When Ho3Ir3Ga8 [Immm] is calculated with r2SCAN meta-GGA (remark: 4f levels left out), the calculated band gap with SOC is 0.00 eV. We ran r2SCAN+rVV10 on C₇H₉NO [P2₁/c] and found that its n(N 2p) per atom summed over filled states is 4.1 and its N 2p-band center vs. VBM (occupied states) is -6.14 eV. When Ca₇SeCl₁₂ [R3̄] is calculated with HSE06 hybrid DFT, the calculated Eg is 5.77 eV. When Zn₇Al₂ [P3̄1m] is calculated with r2SCAN meta-GGA, the real permittivity ε′ at 633 nm is -32 and the imaginary part of the dielectric function at 633 nm is 9.5. When SrLaZn₄ [Pmmm] is calculated with r2SCAN meta-GGA, the bare intraband plasma frequency ħω_p is 4.25 eV, the lowest principal unscreened plasma frequency is 3.91 eV, the energy of the lowest plasmon mode is 11.40 eV, the −ε′/ε″ (633 nm) is 1.0, the percentage of solar radiation absorbed by an opaque slab is 31 % and the fraction of daylight transmitted by a 10-nm-thick film is 41 %. When AgIn₃P₂Te₂ [P4̄m2] is calculated with r2SCAN+rVV10, the modulus of elasticity in shear is 20.0 GPa, the tensile modulus is 53.6 GPa, the Poisson's ratio ν is 0.34, the mass density is 5.47 g/cc, the bulk modulus B is 56.0 GPa and the universal anisotropic index is 0.52. When C₈H₂₄Cl₆N₂Re [Fm3̄m] is calculated with r2SCAN+rVV10, the volume magnetization μ0M is 0.066 T. We ran r2SCAN meta-GGA on Yb₃Os₂O₁₀ [C2/m] and found that its ΔEf is -2.26 eV atom⁻¹. When K₂ZrSe₂S [C2/c] is calculated with HSE06 hybrid DFT, the calculated smallest direct gap is 2.46 eV and the calculated band gap with SOC is 2.35 eV. We ran r2SCAN meta-GGA on Ba₂CuAu₆Ga [R3̄m] and found that its ε2 at 0.5 eV excluding the intraband (Drude) term is 28, its ε2 at 0.75 eV excluding the intraband (Drude) term is 29, its ε2 at 1 eV excluding the intraband (Drude) term is 29, its ε2 at 1.25 eV excluding the intraband (Drude) term is 24, its ε2 at 1.5 eV excluding the intraband (Drude) term is 16 and its ε2 at 2 eV excluding the intraband (Drude) term is 17. When Sr₃AuSn₃Bi₂ [P6̄2m] is calculated with r2SCAN+rVV10, the real permittivity ε′ at 633 nm is 3.2 and the imaginary part of the dielectric function at 633 nm is 16. We ran r2SCAN+rVV10 on Sr₂ZnTe₃ [Pnma] and found that its nearest-neighbour Zn–Te distance is 2.63 Å and its nearest-neighbour Sr–Te distance is 3.27 Å. We ran r2SCAN meta-GGA on Ca5CuAg2 [Pbam] and found that its bare intraband plasma frequency ħω_p is 3.22 eV, its lowest principal unscreened plasma frequency is 2.93 eV, its energy of the lowest plasmon mode is 10.00 eV, its −ε′/ε″ (633 nm) is 1.6, its percentage of solar radiation absorbed by an opaque slab is 27 % and its fraction of daylight transmitted by a 10-nm-thick film is 51 %. We ran r2SCAN meta-GGA on Sr₆Nb₇O₂₁ [R3̄] and found that its electronic DOS at the Fermi energy is 0.22 per eV per atom. When MnCo₃Ga₄ [P4/mmm] is calculated with r2SCAN meta-GGA, the average Mn Bader charge is 0.29 e, the average Co Bader charge is -0.33 e and the average Ga Bader charge is 0.18 e. We ran r2SCAN meta-GGA on Ag₆Zn₁₂Al [R3̄] and found that its n(Ag 4d) per atom summed over filled states is 9.8, its silver 4d band centre (filled states only, Fermi level at zero) is -5.75 eV, its n(Zn 3d) per atom summed over filled states is 10, its zinc 3d band centre (filled states only, Fermi level at zero) is -7.97 eV, its n(Al 3p) per atom summed over filled states is 3.4 and its aluminum 3p band centre (filled states only, Fermi level at zero) is -4.28 eV. We ran r2SCAN+rVV10 on Y₅SbSe₅ [C2/m] and found that its free-carrier plasma frequency is 3.57 eV, its root mean square (RMS) electron velocity on the Fermi surface is 6.72 ×10⁵ m/s, its ρ·λ is 26.8 ×10⁻¹⁶ Ω m², its minimum unscreened plasma frequency is 3.07 eV, its largest intraband plasma frequency is 3.95 eV and its ρλ along the most favorable axis is 22.6 ×10⁻¹⁶ Ω m². We ran r2SCAN meta-GGA on SrPt₃Cu₂ [P6/mmm] and found that its free-carrier plasma frequency is 3.86 eV, its root mean square (RMS) electron velocity on the Fermi surface is 4.82 ×10⁵ m/s, its ρ·λ is 18.3 ×10⁻¹⁶ Ω m², its minimum unscreened plasma frequency is 3.83 eV, its largest intraband plasma frequency is 3.91 eV and its ρλ along the most favorable axis is 18.0 ×10⁻¹⁶ Ω m². We ran r2SCAN meta-GGA on SrMgAl [C2/m] and found that its C11 is 62.4 GPa, its C12 is 17.0 GPa, its C13 is 19.5 GPa, its C22 is 73.9 GPa, its C23 is 29.2 GPa and its C33 is 40.2 GPa. We ran r2SCAN+rVV10 on TlAcMnSe₃ [P2₁/m] and found that its principal component of the electric field gradient at the thallium site is 4.82 ×10²¹ V/m², its (Vxx − Vyy)/Vzz at the Tl site is 0.60, its principal component of the electric field gradient at the manganese site is 2.64 ×10²¹ V/m², its (Vxx − Vyy)/Vzz at the Mn site is 0.91, its magnitude of the Mn quadrupole coupling constant is 21.0 MHz and its highest ν_NQR(Mn) is 5.64 MHz. We ran r2SCAN meta-GGA on VCrRuSi [F4̄3m] and found that its B0 is 233 GPa. We ran r2SCAN meta-GGA on Pd₇ZnSb₂As₂ [I4/mmm] and found that its average Bader volume of Pd is 17.7 Å^3, its average Bader volume of Zn is 11.5 Å^3, its average Bader volume of Sb is 24.4 Å^3 and its average Bader volume of As is 20.5 Å^3. When TiCu₅Au₆ [Immm] is calculated with r2SCAN meta-GGA, the volume is 14.9 Å^3/atom. When CaGeN2 [I-42d] is calculated with r2SCAN meta-GGA, the B/G ratio is 2.30, the P-wave velocity VP is 6.69 km/s, the transverse wave speed cT is 3.51 km/s, the average acoustic velocity is 3.92 km/s, the T_Debye is 495 K and the minimum lattice thermal conductivity κ_min is 1.4 W/(m K).